Computed values

HSE06 predicts that trigonal HfMoN2 (P312, No. 149) has an average volume per atom of 10.8 Å³/atom.